Calculated properties

orthorhombic AlZnNO in No. 29 | DD-r2SCANH | calculated E_gap 4.65 eV
tetragonal AgBaSeF in No. 129, uniaxially strained by +1% along [100] | r2SCAN meta-GGA | calculated E_gap 1.72 eV
NbTiCN in P-6m2, on the lattice of NbMoCN | HSE06 hybrid DFT | calculated E_gap 0.00 eV
tetragonal Sn2Ga2SrBa in No. 99, at the lattice parameters of BaSrGa2Al2 | r2SCAN meta-GGA | calculated E_gap 0.00 eV
orthorhombic ordered Sn0.25Ge0.125Si0.625 in No. 25 | WC (remark: doubtful: the gap is so narrow that the bands may be crossed or inverted) | calculated E_gap 0.09 eV
cubic ZnCuYCa in No. 216 | HSE06 hybrid DFT | calculated E_gap 0.00 eV
orthorhombic GaAlFe in No. 43 | HSE06 hybrid DFT | calculated E_gap 0.84 eV
monoclinic Pb2SrO2I2 in No. 12 | HSE06 hybrid DFT | calculated E_gap 3.29 eV
orthorhombic Ca2RbCl5 in No. 71, external pressure of 3 GPa | DFT (PBEsol) | calculated E_gap 4.48 eV
cubic GaLiHf2 in No. 225, at the lattice parameters of Hf2CuGa | HSE06 hybrid DFT | calculated E_gap 0.00 eV
orthorhombic Sn2AuNi5 in No. 38 | HSE06 hybrid DFT | calculated E_gap 0.00 eV
orthorhombic Al3Au2PtTi2Hf in No. 38 | HSE06 hybrid DFT | calculated E_gap 0.00 eV
AlB2-type MnB2 | rSCAN | calculated E_gap 0.00 eV; vs experiment: band gap = 0 eV (a metal, no gap)
HfVSi2O7 in C2, at 1.5 GPa | HSE06 hybrid DFT | calculated E_gap 3.35 eV
cubic CdScLaMg in No. 216 | HSE06 hybrid DFT | calculated E_gap 0.00 eV
rhombohedral Al2In3N4As in No. 160 | DFT (PBEsol) | calculated E_gap 0.00 eV